DFT results

Within GGA-PBEsol, a 2D form of NiSe2 is found to have an ionisation energy of 5.0 eV.